DFT results

When La3Y2LuSb3As3 (Cm) is calculated with MACE-MPA-0 (machine-learned potential), the shear modulus (Hill average) is 36.94 GPa, the Young's modulus (Hill average) is 92.08 GPa, the Poisson's ratio (Hill average) is 0.246, the longitudinal speed of sound in a polycrystal is 4.149 km/s, the transverse speed of sound in a polycrystal is 2.407 km/s and the elastic Debye temperature is 257.3 K. We ran PET-OMAD-S (machine-learned potential) on B1 ClLi and found that its shear modulus (Hill average) is 23.37 GPa, its Young's modulus (Hill average) is 57.05 GPa, its elastic constant C11 is 62.24 GPa, its elastic constant C12 is 19.95 GPa, its elastic constant C44 is 24.98 GPa and its Poisson's ratio (Hill average) is 0.221. When it is measured, the shear modulus is 19.3 GPa, the Young's modulus is 47.97 GPa (NaCl structure, polycrystal, 298 K, Voigt-Reuss-Hill average of single-crystal constants, from single-crystal elastic constants), the C11 is 49.4 GPa (rock-salt, single crystal, 298 K), the C12 is 23.1 GPa (single crystal, 295 K), the C44 is 24.95 GPa (single crystal, 295 K) and the Poisson's ratio is 0.217 (rock salt, 300 K, Hill average of single-crystal constants, ultrasonic pulse). When LiO₆ScSn₂ (R3) is calculated with GGA-PBEsol, the shear modulus (Hill average) is 74.12 GPa, the Young's modulus (Hill average) is 189.4 GPa, the elastic constant C11 is 248.1 GPa, the elastic constant C12 is 103.4 GPa, the elastic constant C13 is 88.89 GPa and the elastic constant C33 is 223.0 GPa. We ran PET-MAD-S 1.6 (machine-learned potential) on ordered La₂Al₂Se₀.₅S₀.₅ (C2/m) and found that its shear modulus (Hill average) is 35.78 GPa, its Young's modulus (Hill average) is 90.38 GPa, its highest zone-centre vibration of the computed cell is 373.2 cm⁻¹, its energy of mixing from La2Al2Se and La2Al2S in the R-3m structure is 2.085 meV/atom, its Poisson's ratio (Hill average) is 0.263 and its longitudinal speed of sound in a polycrystal is 4.789 km/s. We ran PET-OMAD-S (machine-learned potential) on AgAlGeS4 (I-4) and found that its shear modulus (Hill average) is 19.07 GPa, its Young's modulus (Hill average) is 49.22 GPa, its elastic constant C11 is 54.81 GPa, its elastic constant C12 is 21.69 GPa, its elastic constant C13 is 36.44 GPa and its elastic constant C33 is 62.85 GPa. When InSnI2Br (Cm) is calculated with PET-MAD-S 1.6 (machine-learned potential), the shear modulus (Hill average) is 5.05 GPa, the Young's modulus (Hill average) is 12.82 GPa, the highest zone-centre vibration of the computed cell is 154.5 cm⁻¹, the energy of mixing from InSnI3 and InSnBr3 in the C2/m structure is 5.751 meV/atom, the Poisson's ratio (Hill average) is 0.268 and the longitudinal speed of sound in a polycrystal is 1.864 km/s. When SrMg5As4 (P-3m1) is calculated with PET-OMat-S+D3(BJ) (machine-learned potential), the shear modulus (Hill average) is 32.12 GPa, the Young's modulus (Hill average) is 80.64 GPa, the elastic constant C11 is 99.77 GPa, the elastic constant C12 is 43.94 GPa, the elastic constant C13 is 29.51 GPa and the elastic constant C33 is 91.48 GPa. We ran GGA-PBEsol on ordered Hg₀.₈Zn₀.₂Se₀.₄Te₀.₆ (Imm2) and found that its shear modulus (Hill average) is 15.49 GPa, its Young's modulus (Hill average) is 41.88 GPa, its Poisson's ratio (Hill average) is 0.352, its longitudinal speed of sound in a polycrystal is 2.986 km/s, its transverse speed of sound in a polycrystal is 1.427 km/s and its elastic Debye temperature is 152.5 K. We ran PET-MAD-S 1.6+D3(BJ) (machine-learned potential) on InAlO3 (R32) and found that its shear modulus (Hill average) is 100.3 GPa, its Young's modulus (Hill average) is 259.8 GPa, its elastic constant C11 is 382.2 GPa, its elastic constant C12 is 175.7 GPa, its elastic constant C13 is 123.3 GPa and its elastic constant C33 is 314.9 GPa. When Ag₂BiBr₆Na (R3) is calculated with GGA-PBEsol, the shear modulus (Hill average) is 5.77 GPa, the Young's modulus (Hill average) is 16.21 GPa, the elastic constant C11 is 35.78 GPa, the elastic constant C12 is 24.92 GPa, the elastic constant C13 is 24.38 GPa and the elastic constant C33 is 35.33 GPa. When AlAs₄GaIn₄Sb₂ (P1) is calculated with PET-OMAD-S (machine-learned potential), the shear modulus (Hill average) is 25.03 GPa, the Young's modulus (Hill average) is 64.71 GPa, the highest zone-centre vibration of the computed cell is 328.0 cm⁻¹, the energy of mixing from In2AlAs2Sb and In2GaAs2Sb in the Cm structure is 0.324 meV/atom, the Poisson's ratio (Hill average) is 0.293 and the Vickers hardness (empirical estimate) is 3.780 GPa. We ran PET-MAD-S 1.6 (machine-learned potential) on GaIn₂N₄Y (P3m1) and found that its shear modulus (Hill average) is 46.20 GPa, its Young's modulus (Hill average) is 124.5 GPa, its elastic constant C11 is 210.5 GPa, its elastic constant C12 is 96.67 GPa, its elastic constant C13 is 94.94 GPa and its elastic constant C33 is 225.4 GPa.